DFT results

Crystal  Space group  Functional  Bulk over shear modulus  Longitudinal sound speed [km/s]  Transverse sound speed [km/s]  Mean sound speed [km/s]  Debye temperature [K]  Minimum lattice thermal conductivity [W/(m K)]
Cs5S2F  C2/c, No. 15  r2SCAN+rVV10  2.58  2.48  1.25  1.40  126  0.25